Crystal; Symmetry; Case; Method; Remark; Substitution energy E_sub [eV]
Fr2TaCl6; No. 225; S on the Cl site, on 1 of 24 sublattice sites; r²SCAN; -; 0.17
PtCuZn3Sn2; No. 194; Pb on the Sn site, on 1 of 12 sublattice sites; PBEsol; -; 0.67
Nb6WZn; I4/mmm; Cu substituting for Zn, 1 in 4; r²SCAN; -; 0.33
alpha-lanthanum metaborate; -; Al on the B site (3-fold site), on 1 of 12 sublattice sites; LDA; doubtful: it includes the strain energy of another functional's geometry; -0.77
LaCu7O12; No. 204; Cd on the Cu site (6-fold site), on 1 of 14 sublattice sites; HSE06; doubtful: it includes the strain energy of another functional's geometry; -1.35
TiTa3Mo4; No. 123; Hf on the Ta site (site 2 of 3), on 1 of 12 sublattice sites; PBEsol; -; 0.56
Y4PSe2S; No. 10; As on the P site, on 1 of 4 sublattice sites; r2SCAN+D3(BJ); -; 0.37
PNO; No. 9; F on the O site, on 1 of 12 sublattice sites; LDA; doubtful: it includes the strain energy of another functional's geometry; 2.24